DFT results

formula, space group, theory, lattice constant a [Å], lattice constant c [Å], density [g/cm³], mean distance to the nearest neighbour [Å], shortest distance from Sb to its first shell of neighbours [Å], longest distance from Sb to its first shell of neighbours [Å]
In3AlAs2Sb2, P3m1, r²SCAN, 4.389, 14.52, 5.243, 2.648, 2.762, 2.834